GaMg₂SbN₄ (space group #31), Cuᵢ | a hydrogen-like model (on r2SCAN's band mass) (remark: a hydrogen-like estimate) | defect's donor level, below the conduction-band bottom 0.03 eV | defect's deepest level, from the nearer band edge 0.03 eV
CaMn(C₃H₂O₄)₂·4H₂O (space group #15) | r2SCAN+U+rVV10 | calculated least direct gap 3.30 eV
Ca2NiCoN2 (space group Pmmm) | r2SCAN meta-GGA | magnetic moment 0.0 μB per atom
CrAg₈Sb₇S₈ (space group #1) | HSE06 hybrid DFT | calculated least direct gap 0.18 eV